DFT results

Molybdenum-site silver in rhombohedral moly disulfide was studied in DD-RSH-CAM (remark: less sure for a partly filled d or f shell), where its (0/-1) CTL above the VBM equals 0.40 eV and its (0/-1) CTL below the CBM equals 0.92 eV. An O atom (bonded to 2 In and 2 Zn; 2.85 Å from the defect) at an O vacancy (charge +2; the missing O was bonded to 3 In and 1 Zn; nearest metals In at 2.3 Å, In at 2.3 Å, In at 2.6 Å, Zn at 2.7 Å and In at 3.3 Å) in indium zinc oxide (amorphous, 2 In per 1 Zn) was studied in r²SCAN (remark: not checked against measurements; a learned potential made the glass; includes a lasting rearrangement of the glass; without the cell's charged background, about 0.2 eV higher per unit of positive charge; with the core hole its sign may differ), where its initial-state contribution to the O 1s binding energy shift from the average over O atoms in the defect-free film equals 0.49 eV and its initial-state O 1s core-level shift (CLS) from the same atom's binding energy in the pristine structure equals 0.36 eV. Within LAK ΔSCF on r2SCAN geometries, an In atom (with a share of the trapped electrons; neighbours O at 2.10, 2.10, 2.21, 2.32 and 2.33 Å; nearest metal In at 2.89 Å; 2.29 Å from the defect) at an O vacancy (charge 0; the missing O was bonded to 3 In and 1 Zn; nearest metals In at 1.8 Å, Zn at 2.1 Å, In at 2.3 Å, In at 2.3 Å and Ga at 3.3 Å) in amorphous mixed oxide of indium, gallium and zinc in the atomic proportions 2:1:1 (remark: not checked against measurements; a learned potential made the glass) is found to have an In 3d BE shift vs. mean In BE of the defect-free film of -0.30 eV. An O atom (neighbours In at 2.08 Å (which has 4 O), In at 2.23 Å (5 O), In at 2.24 Å (6 O); 3.19 Å from the defect) at interstitial H (charge -1; as H on metal; nearest metals In at 1.8 Å, In at 2.0 Å, In at 2.1 Å, Ga at 3.2 Å and In at 3.5 Å) in amorphous In-Ga oxide (In:Ga = 2:1) was studied in r²SCAN (remark: such values missed their lab check; a learned potential made the glass; usually not the lowest form at this charge), where its ¹⁷O quadrupole coupling constant (C_Q) equals 5.15 MHz and its asymmetry parameter η of the electric field gradient tensor equals 0.33. Within r2SCAN+rVV10, the band of the C-H stretch of CH2 bonded to C and two Rh (mixed with the C-H stretch of CH3 bonded to C; the higher in wavenumber of 2 such; one mode per cell) at the reacting site before the step Et* + H* → C2H6 (earlier: C2H6 dissociates at a bond to H) on Rh(111) (clean) (1.0 nm² cell) is found to have a mean bond length ⟨r⟩ of the stretching bonds of 1.098 Å, a Cartesian IFC between the bonded atoms in the bond direction of 29.1 eV/Å² and a weight of the assigned motion in the band of 72 %. the formation of SiHCl<sub>2</sub>* and Cl* from SiHCl<sub>3</sub>* on the Ni/Si-terminated NiSi(111) slab with CH<sub>2</sub>CHCH<sub>2</sub> preadsorbed at a surface density of 1.7 nm⁻² (1.16 nm² cell) was studied in RPBE//rev-vdW-DF2 (remark: not checked against measurements), where its reaction energy at infinite separation of the adsorbed species equals -1.27 eV. A defect pair of hafnium-site aluminum and hafnium-site indium in monoclinic hafnium(IV) oxide (charge -2, atom: Al with 6 O at 1.85 to 2.12 Å, part of the defect) was studied in r²SCAN, where its ground-state Bader charge of Al equals 2.52 e. Silicon-site manganese in titanium monosilicide (space group Pnma) was studied in RPBE on r2SCAN geometries, where its Mn site moment, m(Mn) equals 1.86 Bohr magnetons. An added C atom (bonded to 3 O at 1.26 to 1.30 Å; 0.2 Å into the amorphous In3GaZn2O8 from the interface) at C on O's site with added H (charge +7; 0.6 Å into the amorphous In3GaZn2O8 from the interface) in a stack of amorphous Al<sub>2</sub>O<sub>3</sub> on an amorphous In<sub>3</sub>GaZn<sub>2</sub>O<sub>8</sub> substrate was studied in HSE06 ΔSCF (remark: atoms' shifts narrowly missed their lab check; one small model of the interface; includes a wider rearrangement of the stack; an unsure alignment; atoms move off their sites), where its C 1s core-level binding energy referenced to the a-In<sub>3</sub>GaZn<sub>2</sub>O<sub>8</sub> VBM (calibrated against one experimental line) equals 288.58 eV. A Zn atom (bonded to 4 O; 3.95 Å from the defect) at an O vacancy (charge +2; the missing O was bonded to 1 Ga and 2 Zn; nearest metals Zn at 1.7 Å, Ga at 2.6 Å, Zn at 3.1 Å, Zn at 3.2 Å and Ga at 3.3 Å) in gallium zinc oxide (amorphous, 1 Ga per 2 Zn) was studied in r²SCAN (remark: not checked against measurements; a learned potential made the glass; without the cell's charged background, about 0.2 eV higher per unit of positive charge; with the core hole its sign may differ), where its initial-state contribution to the Zn 1s binding energy shift from the average over Zn atoms in the defect-free film equals 0.32 eV and its initial-state Zn 1s core-level shift (CLS) from the same atom's binding energy in the pristine structure equals 0.29 eV. Within r2SCAN molecular dynamics, a lattice Sb atom given an initial recoil energy in aluminium antimonide (space group F-43m) (bonded to 4 Al, 144-atom cell at 0 K, kicked along [1 0.08 0.09], 55° from pointing at a bonded neighbour, on a line that passes 1.6 Å from the Al atom 4.9 Å ahead) is found to have a maximum PKA displacement at a recoil energy of 6.91 eV of 1.97 Å, a maximum PKA displacement at a recoil energy of 8.29 eV of 2.36 Å, a maximum PKA displacement at a recoil energy of 9.95 eV of 2.95 Å, a maximum PKA displacement at a recoil energy of 11.9 eV of 3.49 Å, a maximum PKA displacement at a recoil energy of 13.1 eV of 3.76 Å and a maximum PKA displacement at a recoil energy of 14.3 eV of 5.81 Å. Within r2SCAN+rVV10//rev-vdW-DF2, the elementary step Al(CH<sub>3</sub>)F<sub>2</sub>* + * → Al(CH<sub>3</sub>)F* + F* on Ni<sub>2</sub>Al<sub>3</sub>(10-11) with Al termination (remark: this method puts whole depositions too far uphill) is found to have a reaction energy at infinite separation of the adsorbed species of 0.40 eV. a single W adatom on 3% biaxially tensile-strained Cu(110) was studied in r2SCAN+rVV10 (remark: the adatom is metastable, as it's lower once it enters or rearranges the surface; functionals disagree on its spin), where its energy change on exchange with a surface atom equals -0.943 eV. The band of the O-H stretch of OH bonded to Hf (the 2nd highest in wavenumber of 3 such; one mode per cell) at the reacting site before the step Hf-O-H* + SiMe3(NMe2) → Hf-O-SiMe3* + HNMe2 (earlier: HfCl4 binds at O-H and loses Cl as HCl, then H2O replaces the grafted group's Cl with OH, releasing HCl (three times)) on SiO<sub>2</sub>(101) (α-cristobalite, 4.9 single silanols/nm²) (1.6 nm² cell) was studied in PBEsol, where its mean bond length ⟨r⟩ of the stretching bonds equals 0.969 Å. aqueous [Cu(C6H18N4)(H2O)]²⁺ (square pyramidal, doublet, ligand bound by 4 amine N; ligand, in any protonation state: triethylenetetramine) was studied in B3LYP-D4/C-PCM with no outer waters, where its maximum harmonic vibrational wavenumber equals 3837 cm⁻¹. Within r²SCAN, aluminum-site gallium in rhodium aluminide (space group Pm-3m) is found to have a Bader charge on Ga of 0.60 e, a Ga site moment, m(Ga) of 0 Bohr magnetons, a relaxation volume of 0.6 Å³, a nearest Ga–Rh separation of 2.58 Å and a nearest Ga–Al separation of 2.99 Å.